Computed values

- Li4Tl2Al2Se5S3 in P1: r²SCAN (remark: doubtful: it includes the strain energy of another functional's geometry) energy of mixing from Li2TlAlSe4 and Li2TlAlS4 in the I-4 structure 3.488 meV/atom
- Li4Tl2Al2Se3S5 in P1: SevenNet-0 (machine-learned potential) energy of mixing from Li2TlAlSe4 and Li2TlAlS4 in the I-4 structure -0.036 meV/atom
- Li4Tl2Al2SeS7 in P1: B1WC (remark: doubtful: it includes the strain energy of another functional's geometry) energy of mixing from Li2TlAlSe4 and Li2TlAlS4 in the I-4 structure 1.714 meV/atom